First-principles data

With DFT (PBE), we obtain for Li2TaNbO6 (space group R-3) (-1.5% uniaxial strain along [1-100]) a cell volume per atom of 10.8 Å3/atom.